amorphous In-Ga-Zn oxide (In:Ga:Zn = 1:4:1), In atom (bonded to 4 O; 3.81 Å from the defect) at an O vacancy holding one H (charge -1; as H on metal; the missing O was bonded to 3 Ga; nearest metals Ga at 1.5 Å, Ga at 2.1 Å, Ga at 2.4 Å, Ga at 3.7 Å and Ga at 3.8 Å)
functional: HSE06 on r2SCAN geometries
remark: such values missed their lab check, which had only other elements; a learned potential made the glass; metals trap two of the electrons, and in HSE06 such forms are almost never as stable as charge +1
quadrupole coupling C_Q of ¹¹⁵In: 175 MHz

amorphous oxide with a metal composition of In:Ga:Zn = 2:3:1, In atom (bonded to 5 O; 3.95 Å from the defect) at interstitial H (charge +1; as a hydroxyl; nearest metals Ga at 2.4 Å, Ga at 2.6 Å, In at 2.7 Å, Ga at 2.8 Å and Ga at 3.0 Å)
functional: HSE06 on r2SCAN geometries
remark: such values missed their lab check, which had only other elements; a learned potential made the glass
quadrupole coupling C_Q of ¹¹⁵In: 174 MHz

amorphous oxide with a metal composition of In:Ga:Zn = 2:1:1, In atom (bonded to 5 O at 2.05 to 2.20 Å), defect-free, quenched sample 8
functional: r2SCAN with semicore states
remark: such values missed their lab check, which had only other elements; a learned potential made the glass; the sign means little, as η is near 1
quadrupole coupling C_Q of ¹¹⁵In: 323 MHz

amorphous In-Ga-Zn oxide (In:Ga:Zn = 2:1:3), In atom (bonded to 5 O; 3.57 Å from the defect) at an O vacancy with one H 2.2 Å away (charge -1; as H on metal; the missing O was bonded to 1 Ga and 2 Zn; the metals nearest to the vacant site are In at 1.6 Å, In at 1.8 Å, Ga at 2.5 Å, Zn at 2.6 Å and Zn at 3.2 Å)
functional: LAK on r2SCAN geometries
remark: such values missed their lab check, which had only other elements; a learned potential made the glass; the structure isn't a minimum in HSE06; metals trap two of the electrons, and in HSE06 such forms are almost never as stable as charge +1; includes a lasting rearrangement of the glass
quadrupole coupling C_Q of ¹¹⁵In: -261 MHz

a-InZnO (In:Zn = 2:1), In atom (bonded to 5 O; to 6 O without the defect; 2.96 Å from the defect) at interstitial H (charge +1; as a hydroxyl; nearest metals Zn at 2.5 Å, In at 2.6 Å, In at 2.6 Å, Zn at 2.7 Å and In at 2.8 Å)
functional: LAK on r2SCAN geometries
remark: such values missed their lab check, which had only other elements; a learned potential made the glass
quadrupole coupling C_Q of ¹¹⁵In: 262 MHz

amorphous In-Ga oxide (In:Ga = 2:1), In atom (bonded to 5 O; to 6 O without the defect; 2.14 Å from the defect) at an O vacancy (charge +2; the missing O was bonded to 3 In and 1 Ga; nearest metals Ga at 1.8 Å, In at 2.1 Å, In at 2.1 Å, In at 2.6 Å and Ga at 3.8 Å)
functional: HSE06 on r2SCAN geometries
remark: such values missed their lab check, which had only other elements; a learned potential made the glass; includes a lasting rearrangement of the glass
quadrupole coupling C_Q of ¹¹⁵In: -186 MHz

In<sub>2</sub>O<sub>3</sub> with an amorphous structure, In atom (bonded to 6 O; 3.74 Å from the defect) at an O vacancy (charge +2; the missing O was bonded to 4 In; nearest metals In at 2.1 Å, In at 2.3 Å, In at 2.6 Å, In at 2.7 Å and In at 3.3 Å)
functional: HSE06 on r2SCAN geometries
remark: such values missed their lab check, which had only other elements; a learned potential made the glass
quadrupole coupling C_Q of ¹¹⁵In: 182 MHz

a-InGaO (In:Ga = 1:2), In atom (bonded to 6 O; 3.59 Å from the defect) at an O vacancy holding one H (charge +1; as H on metal; the missing O was bonded to 1 In and 2 Ga; nearest metals Ga at 1.8 Å, Ga at 1.9 Å, In at 2.1 Å, Ga at 3.0 Å and Ga at 3.3 Å)
functional: r²SCAN
remark: such values missed their lab check, which had only other elements; a learned potential made the glass
quadrupole coupling C_Q of ¹¹⁵In: -220 MHz
field-gradient asymmetry η: 0.55

amorphous In-Ga-Zn oxide (In:Ga:Zn = 4:1:1), In atom (bonded to 6 O; 2.98 Å from the defect) at interstitial H (charge +1; as a hydroxyl; nearest metals In at 2.5 Å, In at 2.5 Å, In at 2.8 Å, In at 3.0 Å and In at 3.3 Å)
functional: LAK on r2SCAN geometries
remark: such values missed their lab check, which had only other elements; a learned potential made the glass
quadrupole coupling C_Q of ¹¹⁵In: 125 MHz

a-InGaO (In:Ga = 1:1), In atom (bonded to 5 O at 2.06 to 2.24 Å), defect-free, quenched sample 5
functional: r2SCAN with semicore states
remark: such values missed their lab check, which had only other elements; a learned potential made the glass
quadrupole coupling C_Q of ¹¹⁵In: 261 MHz

amorphous oxide with a metal composition of In:Ga:Zn = 1:2:1, In atom (bonded to 6 O; 3.69 Å from the defect) at interstitial H (charge -1; as H on metal; nearest metals Ga at 1.6 Å, Zn at 2.2 Å, Zn at 2.6 Å, Ga at 3.1 Å and Ga at 3.2 Å)
functional: LAK on r2SCAN geometries
remark: such values missed their lab check, which had only other elements; a learned potential made the glass; usually not the lowest form at this charge; includes a lasting rearrangement of the glass
quadrupole coupling C_Q of ¹¹⁵In: -102 MHz

a-InZnO (In:Zn = 1:1), In atom (bonded to 6 O at 2.10 to 2.32 Å), defect-free, quenched sample 7
functional: LAK on r2SCAN geometries
remark: such values missed their lab check, which had only other elements; a learned potential made the glass
quadrupole coupling C_Q of ¹¹⁵In: -175 MHz

amorphous oxide with a metal composition of In:Ga:Zn = 5:1:3, In atom (bonded to 6 O; 2.75 Å from the defect) at interstitial H (charge +1; as a hydroxyl; nearest metals In at 2.6 Å, In at 2.6 Å, In at 2.7 Å, In at 2.7 Å and In at 2.8 Å)
functional: r²SCAN
remark: such values missed their lab check, which had only other elements; a learned potential made the glass
quadrupole coupling C_Q of ¹¹⁵In: -118 MHz
field-gradient asymmetry η: 0.86

a-InZnO (In:Zn = 1:5), In atom (bonded to 5 O at 2.13 to 2.18 Å), defect-free, quenched sample 4
functional: LAK on r2SCAN geometries
remark: such values missed their lab check, which had only other elements; a learned potential made the glass
quadrupole coupling C_Q of ¹¹⁵In: 156 MHz

underdense amorphous InGaZnO<sub>4</sub> of density 5.24 g/cm³, In atom (bonded to 5 O; 3.61 Å from the defect) at an O vacancy with one H 2.8 Å away (charge -1; as H on metal; the missing O was bonded to 2 Ga and 2 Zn; the metals nearest to the vacant site are Ga at 1.5 Å, Ga at 1.6 Å, Zn at 2.5 Å, Zn at 2.8 Å and Ga at 3.6 Å)
functional: HSE06 on r2SCAN geometries
remark: such values missed their lab check, which had only other elements; a learned potential made the glass; metals trap two of the electrons, and in HSE06 such forms are almost never as stable as charge +1; the sign means little, as η is near 1
quadrupole coupling C_Q of ¹¹⁵In: 149 MHz

a-InZnO (In:Zn = 1:3), In atom (neighbours O at 2.08, 2.13, 2.18 and 2.29 Å; H at 1.81 Å; nearest metal In at 3.09 Å; 1.81 Å from the defect) at an O vacancy holding one H (charge +1; as H on metal; the missing O was bonded to 3 In and 1 Zn; nearest metals In at 2.0 Å, In at 2.3 Å, Zn at 2.6 Å, In at 2.7 Å and In at 3.6 Å)
functional: r²SCAN
remark: such values missed their lab check, which had only other elements; a learned potential made the glass; the sign means little, as η is near 1
quadrupole coupling C_Q of ¹¹⁵In: -195 MHz
field-gradient asymmetry η: 0.88

amorphous oxide with a metal composition of In:Ga:Zn = 3:2:1, In atom (with a share of the trapped electrons; neighbours O at 2.10, 2.20 and 2.21 Å; nearest metal Ga at 2.74 Å; 2.1 Å from the defect) at an O vacancy holding one H (charge -1; as H on metal; the missing O was bonded to 2 In and 2 Ga; nearest metals Ga at 1.6 Å, In at 2.1 Å, Ga at 2.2 Å, In at 2.8 Å and Zn at 3.4 Å)
functional: HSE06 on r2SCAN geometries
remark: such values missed their lab check, which had only other elements; a learned potential made the glass; it may ionize in a larger cell; metals trap two of the electrons, and in HSE06 such forms are almost never as stable as charge +1
quadrupole coupling C_Q of ¹¹⁵In: -303 MHz
field-gradient asymmetry η: 0.09

a-InZnO (In:Zn = 1:2), In atom (bonded to 6 O; 3.71 Å from the defect) at an O vacancy with two H 4.1 and 4.2 Å away (charge 0; as two H on metals; the missing O was bonded to 4 In; the metals nearest to the vacant site are In at 2.3 Å, In at 2.6 Å, In at 2.6 Å, In at 2.8 Å and Zn at 3.0 Å)
functional: LAK on r2SCAN geometries
remark: such values missed their lab check, which had only other elements; a learned potential made the glass
quadrupole coupling C_Q of ¹¹⁵In: 97 MHz

a-InZnO (In:Zn = 5:1), In atom (bonded to 5 O at 2.06 to 2.21 Å) (the lower in coupling of 2 such), defect-free, quenched sample 5
functional: LAK on r2SCAN geometries
remark: such values missed their lab check, which had only other elements; a learned potential made the glass
quadrupole coupling C_Q of ¹¹⁵In: 207 MHz

a-InGaO (In:Ga = 3:1), In atom (bonded to 5 O; 3.91 Å from the defect) at an O vacancy holding two H (charge 0; as two H on metals; the missing O was bonded to 3 In and 1 Ga; nearest metals In at 2.1 Å, Ga at 2.2 Å, In at 2.3 Å, In at 2.4 Å and In at 3.3 Å)
functional: HSE06 on r2SCAN geometries
remark: such values missed their lab check, which had only other elements; a learned potential made the glass
quadrupole coupling C_Q of ¹¹⁵In: 239 MHz

amorphous In-Ga-Zn oxide (In:Ga:Zn = 5:1:6), In atom (bonded to 5 O; 3.17 Å from the defect) at interstitial H (charge -1; as a hydroxyl; nearest metals Zn at 2.2 Å, Zn at 2.4 Å, In at 2.5 Å, Zn at 2.7 Å and In at 2.7 Å)
functional: HSE06 on r2SCAN geometries
remark: such values missed their lab check, which had only other elements; a learned potential made the glass; it may ionize in a larger cell; metals trap two of the electrons, and in HSE06 such forms are almost never as stable as charge +1
quadrupole coupling C_Q of ¹¹⁵In: -247 MHz

amorphous In-Ga-Zn oxide (In:Ga:Zn = 1:1:4), In atom (with a share of the trapped electrons; neighbours O at 2.08, 2.09 and 2.12 Å; nearest metal In at 2.77 Å; 3.54 Å from the defect) at interstitial H (charge -1; as a hydroxyl; nearest metals Zn at 2.5 Å, Zn at 2.5 Å, In at 2.7 Å, Zn at 2.7 Å and Zn at 2.8 Å)
functional: LAK on r2SCAN geometries
remark: such values missed their lab check, which had only other elements; a learned potential made the glass; metals trap two of the electrons, and in HSE06 such forms are almost never as stable as charge +1; includes a lasting rearrangement of the glass
quadrupole coupling C_Q of ¹¹⁵In: -206 MHz
field-gradient asymmetry η: 0.64

amorphous oxide with a metal composition of In:Ga:Zn = 10:1:1, In atom (with a share of the trapped electrons; neighbours O at 2.05, 2.21, 2.36 and 2.43 Å; nearest metal Ga at 2.70 Å; 1.79 Å from the defect) at an O vacancy holding one H (charge -1; as H on metal; the missing O was bonded to 3 In and 1 Ga; nearest metals In at 1.8 Å, Ga at 1.9 Å, In at 2.4 Å, In at 2.8 Å and In at 3.4 Å)
functional: LAK on r2SCAN geometries
remark: such values missed their lab check, which had only other elements; a learned potential made the glass; it may ionize in a larger cell; metals trap two of the electrons, and in HSE06 such forms are almost never as stable as charge +1; the sign means little, as η is near 1
quadrupole coupling C_Q of ¹¹⁵In: -332 MHz
field-gradient asymmetry η: 0.90

amorphous oxide with a metal composition of In:Ga:Zn = 3:1:1, In atom (bonded to 4 O; to 5 O without the defect; 2.72 Å from the defect) at an O vacancy (charge +2; the missing O was bonded to 4 In; nearest metals In at 2.2 Å, In at 2.5 Å, In at 2.6 Å, In at 2.7 Å and In at 3.1 Å)
functional: LAK on r2SCAN geometries
remark: such values missed their lab check, which had only other elements; a learned potential made the glass
quadrupole coupling C_Q of ¹¹⁵In: -191 MHz

amorphous In-Ga-Zn oxide (In:Ga:Zn = 3:1:2), In atom (bonded to 5 O; to 6 O without the defect; 2.06 Å from the defect) at an O vacancy with one H 2.1 Å away (charge -1; as H on metal; the missing O was bonded to 3 In; the metals nearest to the vacant site are In at 1.8 Å, In at 2.1 Å, In at 2.5 Å, In at 3.7 Å and In at 3.7 Å)
functional: r²SCAN
remark: such values missed their lab check, which had only other elements; a learned potential made the glass; the structure isn't a minimum in HSE06; it may ionize in a larger cell; metals trap two of the electrons, and in HSE06 such forms are almost never as stable as charge +1
quadrupole coupling C_Q of ¹¹⁵In: 266 MHz
field-gradient asymmetry η: 0.33

amorphous oxide with a metal composition of In:Ga:Zn = 4:2:3, In atom (bonded to 5 O and 1 H; to 5 O without the defect; 2.01 Å from the defect) at interstitial H (charge -1; as H on metal; nearest metals Zn at 1.6 Å, In at 2.0 Å, Zn at 2.7 Å, Zn at 2.8 Å and Zn at 3.1 Å)
functional: r²SCAN
remark: such values missed their lab check, which had only other elements; a learned potential made the glass; usually not the lowest form at this charge; includes a lasting rearrangement of the glass
quadrupole coupling C_Q of ¹¹⁵In: -125 MHz
field-gradient asymmetry η: 0.27

amorphous oxide with a metal composition of In:Ga:Zn = 2:1:2, In atom (bonded to 5 O; to 6 O without the defect; 2.61 Å from the defect) at an O vacancy (charge +2; the missing O was bonded to 2 In, 1 Ga and 1 Zn; nearest metals Ga at 1.6 Å, Zn at 2.1 Å, In at 2.6 Å, In at 2.8 Å and Zn at 3.4 Å)
functional: r²SCAN
remark: such values missed their lab check, which had only other elements; a learned potential made the glass
quadrupole coupling C_Q of ¹¹⁵In: -220 MHz
field-gradient asymmetry η: 0.78